Crystal; Symmetry; Method; Remark; Result; experiment
Fe7V3O16; Cm; r²SCAN+U; -; "site magnetic moment (max.) 3.90 μ_B; magnetization 0.88 T; energetic preference for ferromagnetism over the lowest-lying alternative ordering -95 meV per magnetic atom"; -
CsK2Bi; Fm-3m, #225; HSEsol; -; computed band gap E_g 1.01 eV; -
Ce3Ga2; P4_2/mnm, #136; DFT-PBE; -; heat of formation -0.36 eV per atom; -
EuNb2VN4; P-3m1, #164; DFT-r2SCAN; -; cell volume per atom 11.2 Å^3/atom; -
alpha-silver gallium oxide; -; DFT-HSE06; -; "computed minimum direct energy gap 3.45 eV; density 7.23 g/cm3; signed distance to the hull of all other phases (positive above) -36 meV per atom"; AgGaO2 (β, cristobalite structure, Pna21): band gap 2.18 eV
La2Cu2O5; C2/c, #15; r²SCAN+rVV10; -; net magnetization 0.00 μ_B/atom; -
Zr2FeSb2; Pmn21; DFT-r2SCAN; -; cell volume per atom 21.5 Å^3/atom; -
Mn6Au2Sn; P4/mmm, #123; DFT-r2SCAN; -; "density 9.38 g/cm3; signed distance to the hull of all other phases (positive above) 62 meV per atom; cohesive energy 3.46 eV per atom; DOS(E_F) 0.37 per eV per atom"; -
cubic perovskite CsHgF3; -; DFT-r2SCAN; -; "density 6.72 g/cm3; signed distance to the hull of all other phases (positive above) -15 meV per atom; cohesive energy 2.96 eV per atom"; -
Li2NiH6; P-3m1; DFT-r2SCAN; -; cell volume per atom 9.1 Å^3/atom; -
LiNdSeS; R3m, #160; DFT-r2SCAN; 4f levels left out; computed band gap E_g 1.97 eV; -
actinium oxide (Ac2O3); P-3m1, #164; r²SCAN+rVV10; -; bulk elastic modulus 111 GPa; -
NaLi5O3; Imm2, #44; DFT-r2SCAN; -; net magnetization 0.00 μ_B/atom; -
LaTh3; Pm-3m; DFT-r2SCAN; -; net magnetization 0.00 μ_B/atom; -
SrNiTeO6; R3, #146; r²SCAN+U; -; heat of formation -1.61 eV per atom; -
RbPd3As2; C2/m, #12; DFT-r2SCAN; -; "density 7.09 g/cm3; signed distance to the hull of all other phases (positive above) 30 meV per atom; cohesive energy 3.59 eV per atom; DOS(E_F) 0.41 per eV per atom"; -